With r²SCAN+rVV10, we obtain for a free-standing (-111) slab of monoclinic (P21/c) ZrO2 with 6 cation layers (bare, doped with 1 Ba for Zr and 1 O vacancy per 44 Å² cell, dopants in the outermost cation layer) (remark: not checked against measurements; the k-mesh can miss a band edge) an IE (dopant-side face) of 5.10 eV, a VBM depth below the far-side vacuum level of 6.85 eV, an electron affinity χ on the dopant side of 1.20 eV, an EEA at the face opposite the dopant side of 2.96 eV and a calculated band gap Eg (counting any surface states) of 3.90 eV.

With r²SCAN+rVV10, we obtain for a freestanding AlN thin film with (0001) orientation and 7 cation layers derived from the wurtzite structure (P63mc) (2×2 cell, with 3 × (OH⁻ added on the positive face and H⁺ added on the negative face), doped with 1 La for Al per 33 Å² cell, dopants in the outermost cation layer at the polarization's positive face) (remark: not checked against measurements; includes a lasting rearrangement of the host; sensitive to the arrangement of H; the k-mesh can miss a band edge) an ionization energy at the positive polar face of 4.58 eV, an ionisation energy at the polarisation's negative face of 3.47 eV, an electron affinity E_vac − EC on the side with positive bound polarization charge of 1.90 eV, an Eea (negatively polarised face) of 0.79 eV and a calculated band gap Eg (counting any surface states) of 2.68 eV.

With one-shot HSE06 on r²SCAN+rVV10 orbitals and geometries, we obtain for an unsupported 6-cation-layer (111) slab cleaved from ferroelectric o-ZrO2 (Pca21) (polar axis c, 1×2 cell, with 2 × (OH⁻ added on the positive face and H⁺ added on the negative face), doped with 2 Y for Zr and 1 O vacancy per 92 Å² cell, dopants in the middle layers) (remark: not checked against measurements; sensitive to the arrangement of H; the k-mesh can miss a band edge) an ionization energy at the positive polar face of 6.89 eV, an ionisation energy at the polarisation's negative face of 6.98 eV, an electron affinity E_vac − EC on the side with positive bound polarization charge of 1.63 eV, an Eea (negatively polarised face) of 1.72 eV and a calculated band gap Eg (counting any surface states) of 5.27 eV.

With r²SCAN+rVV10, we obtain for a free-standing (100) film of 6 cation layers cut from polar orthorhombic (Pca21) HfO2 (polar axis c, 1×2 cell, bare, doped with 2 In for Hf and 1 O vacancy per 51 Å² cell, dopants in the second cation layer) (remark: not checked against measurements; the k-mesh can miss a band edge) an IE (dopant-side face) of 7.31 eV, a VBM depth below the far-side vacuum level of 7.67 eV, an electron affinity χ on the dopant side of 3.97 eV, an EEA at the face opposite the dopant side of 4.34 eV and a calculated band gap Eg (counting any surface states) of 3.33 eV.